DFT results

crystal & symmetry & functional & effective mass of electrons [mₑ] \\
\hline
ZnCdGa4Se8 & C2 & DFT (PBEsol) & 0.13 \\